Simulation summary

## Al₄FeOs (space group Pmc2₁)
rMGGAC results
magnetic moment: 0.21 μB/atom

## ScTeI (space group P3m1), sheet, 2 layers
HSE06+D3(BJ) results
remark: doubtful
ionization potential: 4.64 eV

## Na2PdSe2 (space group Cmc21), (100) surface, 5.5 Å film
DFT (r2SCAN) results
surface energy: 0.88 J/m2

## AuCuSn₂ (space group P1), substitutional Ga on the Sn site (GaSn) (site 3 of 6), 1 in 12
hybrid DFT (HSE06) results
substitution energy: -0.11 eV

## K2CaSn2S4 (space group C2/m), (100) surface, 19.5 Å film
r2SCAN+D3(BJ) results
surface energy: 0.38 J/m2

## AuPdSn (space group I4mm), substitutional Cd on the Au site (CdAu), 1 in 9
r2SCAN+SOC results
substitution energy: 0.05 eV

## Al₃FeSi₂Zr₃ (10-10) (space group P-62m), 22.8 Å film
vdW-DF3-opt2 results
density of states within about 0.2 eV of the Fermi level: 0.576 states/eV per atom

## SSb₃Zr₅ (space group P-31m), neutral S vacancy (VS), 54-atom cell
r2SCAN+rVV10 results
density of states within about 0.4 eV of the Fermi level: 0.516 states/eV per atom

## NbRu₂Ta₃W₂ (space group Pmm2), neutral antisite W on the Ta sublattice (WTa) (site 1 of 3), 32-atom cell, from the pure elements
hybrid DFT (HSE06) results
remark: doubtful: it includes the strain energy of another functional's geometry
formation energy: 1.12 eV

## BrClHNa (010) (space group Cm), 6.6 Å film
PBEsol+D3(BJ) results
remark: doubtful: it includes the strain energy of another functional's geometry
surface energy: 0.28 J/m2

## MoW₂ (001) (space group Cmcm), 11.1 Å film
PET-OMAD-S (machine-learned potential) results
surface energy: 3.33 J/m2

## NbSbSi (100) (space group P4/nmm), 9.1 Å film
DFT (PBEsol) results
surface energy: 1.85 J/m2

## N₄TaTi₄ (space group I4/m), neutral N vacancy (VN), 36-atom cell
DFT (r2SCAN) results
mean outward shift of the defect site's first shell of neighbours: 0.044 Å
largest shift of a host atom: 0.103 Å

## As₂Be₂LiNa (11-20) (space group P-3m1), 9.5 Å film
hybrid DFT (HSE06) results
surface energy: 0.61 J/m2

## InPd₂ (space group Pnma), substitutional Au on the Pd site (AuPd) (site 1 of 2), 1 in 16
DFT (r2SCAN) results
substitution energy: 0.36 eV

## ordered Rb₀.₅Li₀.₅Br (space group Immm)
DFT (PBEsol) results
formation energy: -1.76 eV/atom